DFT results

Calculations on C15H11MnN12 (P-1, No. 2) with r2SCAN+rVV10 yield an onset of opposite-spin states below the top of the valence band of 0.96 eV and an opposite-spin conduction band edge above the CBM of 0.28 eV.

With r2SCAN+rVV10, we obtain for C16H20MnN10O4S2 (P-1) an onset of opposite-spin states below the top of the valence band of 1.18 eV and an opposite-spin conduction band edge above the CBM of 0.02 eV.

With r2SCAN+U, we obtain for FrCuVF6 (Imma, No. 74) an onset of opposite-spin states below the top of the valence band of 0.77 eV and an opposite-spin conduction band edge above the CBM of 0.12 eV.

Calculations on Ti4V(PO4)6 (R-3, No. 148) with r2SCAN+U yield an onset of opposite-spin states below the top of the valence band of 1.83 eV and an opposite-spin conduction band edge above the CBM of 0.04 eV.

Calculations on Ba2NpS4 (Pbam, No. 55) with r2SCAN+rVV10 yield an onset of opposite-spin states below the top of the valence band of 0.75 eV and an opposite-spin conduction band edge above the CBM of 0.93 eV.

Calculations on molybdenum pentafluoride (C2/c, No. 15) with r2SCAN+U+rVV10 yield an onset of opposite-spin states below the top of the valence band of 2.48 eV and an opposite-spin conduction band edge above the CBM of 0.54 eV.

With r2SCAN+rVV10, we obtain for SrEuI2F2 (P4mm, No. 99) an onset of opposite-spin states below the top of the valence band of 3.14 eV and an opposite-spin conduction band edge above the CBM of 0.27 eV.

With r2SCAN+U, we obtain for CaV4O4(PO4)4 (P-1) an onset of opposite-spin states below the top of the valence band of 0.73 eV and an opposite-spin conduction band edge above the CBM of 0.12 eV.

Calculations on Cs2SrPu3O12 (P-1, No. 2) with r2SCAN+U yield an onset of opposite-spin states below the top of the valence band of 0.29 eV and an opposite-spin conduction band edge above the CBM of 0.04 eV.

With r2SCAN+U, we obtain for Fe2CrTi3(PO4)6 (P1) an onset of opposite-spin states below the top of the valence band of 2.55 eV and an opposite-spin conduction band edge above the CBM of 0.17 eV.

With r2SCAN, we obtain for Na2Ag2US4 (C2/m, No. 12) an onset of opposite-spin states below the top of the valence band of 1.02 eV and an opposite-spin conduction band edge above the CBM of 0.61 eV.

Calculations on La2MnFeO6 (P-1, No. 2) with r2SCAN+U yield an onset of opposite-spin states below the top of the valence band of 0.64 eV and an opposite-spin conduction band edge above the CBM of 1.05 eV.